Simulation summary

crystal & space group & case & theory & result \\
\hline
sinoite (Si$_{2}$N$_{2}$O) & - & Zn at the Si position, Q = 0, S = 1, ~C1 & DD-PBE0 on HSE06 geometries & total nitrogen spin population 1.86 electrons; total oxygen spin population 0.10 electrons; total silicon spin population 0.01 electrons; total zinc spin population 0.03 electrons \\
β-Si3N4 & P63/m & vacancy of N next to a vacancy of Si, charge 0, spin 1/2, on the N site with 3 Si at a mean 1.73 Å, about Cs symmetry & DFT-HSE06 & total nitrogen spin population 0.98 electrons; total silicon spin population 0.02 electrons \\